free pair of neutral neon and cesium atoms, lowest electronic state found, head-on collision, by centre-of-mass energy
functional: scalar-relativistic ωB97M-V
remark: not checked against measurements; the basis may hold a barely bound electron too tightly
distance of closest approach (at 3000 eV): 0.3391 Å

an isolated pair of neutral Si and Co atoms, lowest electronic state found, head-on collision, by centre-of-mass energy
functional: scalar-relativistic r²SCAN
remark: not checked against measurements
distance of closest approach (at 300 eV): 0.671 Å
distance of closest approach (at 1000 eV): 0.4534 Å
distance of closest approach (at 3000 eV): 0.3005 Å

free pair of neutral fluorine and yttrium atoms, lowest electronic state found, head-on collision, by centre-of-mass energy
functional: scalar-relativistic MP2
remark: not checked against measurements
distance of closest approach (at 1 eV): 1.390 Å
distance of closest approach (at 3 eV): 1.351 Å
distance of closest approach (at 10 eV): 1.249 Å
distance of closest approach (at 30 eV): 1.083 Å
distance of closest approach (at 100 eV): 0.860 Å
distance of closest approach (at 300 eV): 0.662 Å

an isolated pair of neutral Nb and Mo atoms, lowest electronic state found, head-on collision, by centre-of-mass energy
functional: scalar-relativistic CCSD(T)
remark: not checked against measurements
distance of closest approach (at 30 eV): 1.320 Å
distance of closest approach (at 100 eV): 1.111 Å
distance of closest approach (at 300 eV): 0.903 Å
distance of closest approach (at 1000 eV): 0.666 Å
distance of closest approach (at 3000 eV): 0.4729 Å

free pair of neutral manganese and germanium atoms, lowest electronic state found, head-on collision, by centre-of-mass energy
functional: scalar-relativistic LDA
remark: not checked against measurements
distance of closest approach (at 1 eV): 1.670 Å
distance of closest approach (at 3 eV): 1.596 Å
distance of closest approach (at 10 eV): 1.441 Å
distance of closest approach (at 30 eV): 1.240 Å
distance of closest approach (at 100 eV): 0.989 Å
distance of closest approach (at 300 eV): 0.764 Å

an isolated pair of neutral Se and Cd atoms, lowest electronic state found, head-on collision, by centre-of-mass energy
functional: scalar-relativistic Hartree-Fock
remark: not checked against measurements
distance of closest approach (at 1 eV): 2.118 Å
distance of closest approach (at 3 eV): 1.936 Å
distance of closest approach (at 10 eV): 1.673 Å
distance of closest approach (at 30 eV): 1.413 Å
distance of closest approach (at 100 eV): 1.132 Å
distance of closest approach (at 300 eV): 0.901 Å

free pair of neutral lithium and iridium atoms, lowest electronic state found, head-on collision, by centre-of-mass energy
functional: scalar-relativistic LDA
remark: not checked against measurements
distance of closest approach (at 300 eV): 0.534 Å
distance of closest approach (at 1000 eV): 0.3526 Å
distance of closest approach (at 3000 eV): 0.2214 Å

an isolated pair of neutral V and Tl atoms, lowest electronic state found, head-on collision, by centre-of-mass energy
functional: scalar-relativistic MP2
remark: not checked against measurements; lacks spin-orbit coupling, which matters here
distance of closest approach (at 1 eV): 2.139 Å
distance of closest approach (at 3 eV): 1.968 Å
distance of closest approach (at 10 eV): 1.717 Å
distance of closest approach (at 30 eV): 1.447 Å
distance of closest approach (at 100 eV): 1.143 Å

free pair of neutral titanium and tellurium atoms, lowest electronic state found, head-on collision, by centre-of-mass energy
functional: scalar-relativistic CCSD(T)
remark: not checked against measurements
distance of closest approach (at 3000 eV): 0.4256 Å

free pair of neutral chlorine and bromine atoms, lowest electronic state found, head-on collision, by centre-of-mass energy
functional: scalar-relativistic r²SCAN
remark: not checked against measurements
distance of closest approach (at 1 eV): 1.706 Å
distance of closest approach (at 3 eV): 1.634 Å
distance of closest approach (at 10 eV): 1.483 Å
distance of closest approach (at 30 eV): 1.286 Å
distance of closest approach (at 100 eV): 1.026 Å
distance of closest approach (at 300 eV): 0.762 Å

free pair of neutral magnesium and zirconium atoms, lowest electronic state found, head-on collision, by centre-of-mass energy
functional: scalar-relativistic Hartree-Fock
remark: not checked against measurements
distance of closest approach (at 1000 eV): 0.4989 Å
distance of closest approach (at 3000 eV): 0.3256 Å

free pair of neutral cobalt and zirconium atoms, lowest electronic state found, head-on collision, by centre-of-mass energy
functional: scalar-relativistic MP2
remark: not checked against measurements; less sure, as one determinant describes the pair poorly
distance of closest approach (at 100 eV): 0.989 Å

free pair of neutral nitrogen and germanium atoms, lowest electronic state found, head-on collision, by centre-of-mass energy
functional: scalar-relativistic r²SCAN
remark: not checked against measurements
distance of closest approach (at 1000 eV): 0.3837 Å
distance of closest approach (at 3000 eV): 0.2392 Å

free pair of neutral silicon and krypton atoms, lowest electronic state found, head-on collision, by centre-of-mass energy
functional: scalar-relativistic CCSD(T)
remark: not checked against measurements
distance of closest approach (at 1 eV): 2.238 Å
distance of closest approach (at 3 eV): 1.945 Å
distance of closest approach (at 10 eV): 1.626 Å
distance of closest approach (at 30 eV): 1.340 Å
distance of closest approach (at 100 eV): 1.019 Å
distance of closest approach (at 300 eV): 0.737 Å

free pair of neutral calcium and ruthenium atoms, lowest electronic state found, head-on collision, by centre-of-mass energy
functional: scalar-relativistic LDA
remark: not checked against measurements
distance of closest approach (at 1000 eV): 0.575 Å
distance of closest approach (at 3000 eV): 0.3947 Å

free pair of neutral nitrogen and strontium atoms, lowest electronic state found, head-on collision, by centre-of-mass energy
functional: scalar-relativistic r²SCAN
remark: not checked against measurements
distance of closest approach (at 1000 eV): 0.4111 Å
distance of closest approach (at 3000 eV): 0.2633 Å

free pair of neutral germanium and ruthenium atoms, lowest electronic state found, head-on collision, by centre-of-mass energy
functional: scalar-relativistic r²SCAN
remark: not checked against measurements
distance of closest approach (at 1 eV): 1.716 Å
distance of closest approach (at 3 eV): 1.657 Å
distance of closest approach (at 10 eV): 1.525 Å
distance of closest approach (at 30 eV): 1.336 Å
distance of closest approach (at 100 eV): 1.091 Å
distance of closest approach (at 300 eV): 0.853 Å

free pair of neutral helium and silicon atoms, lowest electronic state found, head-on collision, by centre-of-mass energy
functional: scalar-relativistic PBE0
remark: not checked against measurements
distance of closest approach (at 1 eV): 1.526 Å
distance of closest approach (at 3 eV): 1.239 Å
distance of closest approach (at 10 eV): 0.973 Å
distance of closest approach (at 30 eV): 0.753 Å
distance of closest approach (at 100 eV): 0.522 Å
distance of closest approach (at 300 eV): 0.3161 Å

free pair of neutral beryllium and selenium atoms, lowest electronic state found, head-on collision, by centre-of-mass energy
functional: scalar-relativistic ωB97M-V
remark: not checked against measurements
distance of closest approach (at 1 eV): 1.437 Å
distance of closest approach (at 3 eV): 1.367 Å
distance of closest approach (at 10 eV): 1.214 Å
distance of closest approach (at 30 eV): 0.995 Å
distance of closest approach (at 100 eV): 0.716 Å
distance of closest approach (at 300 eV): 0.511 Å

free pair of neutral molybdenum and silver atoms, lowest electronic state found, head-on collision, by centre-of-mass energy
functional: scalar-relativistic MP2
remark: not checked against measurements
distance of closest approach (at 1 eV): 2.058 Å
distance of closest approach (at 30 eV): 1.440 Å
distance of closest approach (at 100 eV): 1.158 Å
distance of closest approach (at 300 eV): 0.922 Å
distance of closest approach (at 1000 eV): 0.693 Å

free pair of neutral neon and rubidium atoms, lowest electronic state found, head-on collision, by centre-of-mass energy
functional: scalar-relativistic ωB97M-V
remark: not checked against measurements
distance of closest approach (at 1000 eV): 0.4568 Å
distance of closest approach (at 3000 eV): 0.2985 Å

free pair of neutral beryllium and sulfur atoms, lowest electronic state found, head-on collision, by centre-of-mass energy
functional: scalar-relativistic PBE0
remark: not checked against measurements
distance of closest approach (at 1 eV): 1.323 Å
distance of closest approach (at 3 eV): 1.264 Å
distance of closest approach (at 10 eV): 1.131 Å
distance of closest approach (at 30 eV): 0.923 Å
distance of closest approach (at 100 eV): 0.633 Å
distance of closest approach (at 300 eV): 0.4327 Å

free pair of neutral cadmium and hafnium atoms, lowest electronic state found, head-on collision, by centre-of-mass energy
functional: scalar-relativistic PBE0
remark: not checked against measurements; lacks spin-orbit coupling, which matters here
distance of closest approach (at 1 eV): 2.342 Å
distance of closest approach (at 3 eV): 2.119 Å
distance of closest approach (at 10 eV): 1.806 Å
distance of closest approach (at 30 eV): 1.512 Å
distance of closest approach (at 100 eV): 1.212 Å

free pair of neutral chlorine and lutetium atoms, lowest electronic state found, head-on collision, by centre-of-mass energy
functional: scalar-relativistic Hartree-Fock
remark: not checked against measurements
distance of closest approach (at 1 eV): 1.809 Å
distance of closest approach (at 3 eV): 1.744 Å
distance of closest approach (at 10 eV): 1.593 Å
distance of closest approach (at 30 eV): 1.368 Å
distance of closest approach (at 100 eV): 1.066 Å
distance of closest approach (at 300 eV): 0.820 Å